DFT results

zirconium tin nitride Zr₂SnN (space group #194), (10-10) surface plane by r2SCAN (remark: on (10−10), O next to Zr, H to N and Zr) → kinetic barrier to dissociation of surface-bound H₂O with the r2SCAN meta-GGA 0.55 eV, transition-state (TS) energy for H₂O splitting at the r2SCAN level -0.24 eV
Hf3Os2Pd2 (space group I4/mmm) by r2SCAN → mass density 15.81 g/cc, energy relative to the most stable decomposition products 13 meV atom⁻¹, energy of cohesion 7.00 eV/atom, Fermi-level density of states 0.26 per eV per atom
barium metatantalate(110) surface (space group #55) by r2SCAN → specific surface energy 1.0 J m-2
B₂MnMo₄Si (space group #140) by r2SCAN → magnetic moment per atom 0.0 Bohr magnetons per atom
rubidium magnesium molybdenum oxide Rb₂Mg₇Mo₁₂O₃₂ (space group #156) by r2SCAN → volume 12 Å³/atom
Sr2Pd6Si (space group R-3m), (0001) surface by r2SCAN → WF 4.3 eV
As₂Cs₂Si (space group #72) by HSE06 → computed E_g (direct) 2.23 eV, computed band gap including spin-orbit coupling 1.78 eV
TiSn2 (space group P6222), (11-21) surface by r2SCAN → specific surface energy 0.9 J m-2